We ran DFT (r2SCAN) on BaGe2P2 (P42mc) and found that its net magnetization is 0.00 μB/atom. When orthorhombic CrCeN2 (Pnma, no. 62) is calculated with DFT-PBEsol, the net magnetization is 0.00 μB/atom. We ran DFT (r2SCAN) on hexagonal AlTa2HfC2 (P6_3/mmc, no. 194) and found that its net magnetization is 0.00 μB/atom. We ran DFT (r2SCAN) on orthorhombic PdNi2P (Cmcm, no. 63) and found that its net magnetization is 0.00 μB/atom. We ran DFT (r2SCAN) on rhombohedral AlScMgO4 (R3m, no. 160) and found that its net magnetization is 0.00 μB/atom. When CaO (quicklime) is calculated with r2SCAN+rVV10, the net magnetization is 0.00 μB/atom. We ran DFT (r2SCAN) on rhombohedral Co3NiAgO8 (R-3m, no. 166) (remark: the magnetic order is undecided) and found that its net magnetization is 0.15 μB/atom. When monoclinic AsTe2 (C2/m, no. 12) is calculated with rev-vdW-DF2, the net magnetization is 0.00 μB/atom. When chervetite (lead pyrovanadate) is calculated with r2SCAN+U+rVV10, the net magnetization is 0.00 μB/atom. When tetragonal Cu4BaS4 (I4/m, no. 87) is calculated with DFT (r2SCAN), the net magnetization is 0.00 μB/atom. When tetragonal Mn2SrAs2 (I4/mmm, no. 139) is calculated with DFT (r2SCAN), the net magnetization is 0.00 μB/atom. We ran DFT (r2SCAN) on orthorhombic Pt5Co3 (Cmmm, no. 65) and found that its net magnetization is 1.03 μB/atom.